Computed values

Q: What does HISS give for the (100) facet of Ni₄ZnO₅ in C2/m, monoclinic (8.5 Å film) (remark: not the ground state)?
A: The largest spin moment on one atom is 1.738 μB.

Q: What does PBE0 give for CuAgZnGeSe₄ in C2, monoclinic (remark: doubtful: it includes the strain energy of another functional's geometry)?
A: The energy of mixing from Ag2ZnGeSe4 and Cu2ZnGeSe4 in the I-42m structure is 7.350 meV/atom.

Q: What does r2SCAN+rVV10 give for Br incorporated on the O sublattice (BrO) (6-fold site) in CsNaTiO₃ in Cmcm, orthorhombic (1 in 24) (remark: doubtful: it relaxed to a cell whose proportions differ from the given one's by over 8%)?
A: The net spin moment of the cell is 1 μB and the largest spin moment on one atom is 0.576 μB.

Task: estimate the TM result for TiTa₅W₆ in Immm, orthorhombic.
Answer: density of states within about 0.4 eV of the Fermi level 0.903 states/eV per atom

Task: estimate the DFT (r2SCAN) result for neutral B at an interstitial site (Bᵢ) in SrAu₄Sb in F4̄3m, cubic (24-atom cell).
Answer: density of states within about 0.4 eV of the Fermi level 0.287 states/eV per atom

Q: What does DFT (r2SCAN) give for a (100)-cut slab of Au₃SbBi₂ (about 14 Å thick ({11-20} on the underlying hexagonal axes), with As for the outermost Bi)?
A: The density of states within about 0.2 eV of the Fermi level is 0.397 states/eV per atom.

Task: estimate the r2SCAN+rVV10 result for Ni incorporated on the Ru sublattice (NiRu) in BaLaRu₂Ge₂ in P4mm, tetragonal (1 in 8).
Answer: density of states within about 0.4 eV of the Fermi level 0.634 states/eV per atom

Q: What does DFT-PBEsol give for NbTa₂NiAl₈ in Fmmm, orthorhombic?
A: The density of states within about 0.4 eV of the Fermi level is 0.495 states/eV per atom.

Q: What does PBEsol+DMFT give for the (110) facet of VAlO₃ in P2₁/m, monoclinic (10.4 Å film) (remark: not the ground state)?
A: The largest lasting moment of a d shell in the paramagnet is 1.973 μB and the largest instantaneous moment of a d shell is 2.160 μB.

Task: estimate the DFT (LDA) result for the (110) facet of Rb₂LiAlH₆ in Fm3̄m, cubic (11.3 Å film).
Answer: ionization energy 4.2 eV

Q: What does DFT-PBEsol give for RbBrF2 in R-3m?
A: The volume is 27 Å³/atom.

Task: estimate the hybrid DFT (HSE06) result for the (100) facet of Mn₄GaAl₅ in C2/m, monoclinic (11.8 Å film).
Answer: net magnetic moment 1.4 μB/atom

Q: What does DFT (r2SCAN) give for V3MoMn4 in Pmmm?
A: The density of states within about 0.4 eV of the Fermi level is 0.625 states/eV per atom.

Q: What does DFT-PBEsol give for the (110) facet of Rb₂AgNiF₆ in Fm3̄m, cubic (5.9 Å film)?
A: The net magnetic moment is 0.1 μB/atom.

Task: estimate the DFT (LDA) result for the (110) facet of NbMo in Pm3̄m, cubic (9.0 Å film) (remark: doubtful: it includes the strain energy of another functional's geometry).
Answer: surface energy 2.9 J/m2

Task: estimate the DFT-PBEsol result for a (001) film of Nb2W (about 10 Å thick).
Answer: lattice constant a 3.215 Å, mean distance to the nearest neighbour 2.731 Å and height between the outermost atoms 7.920 Å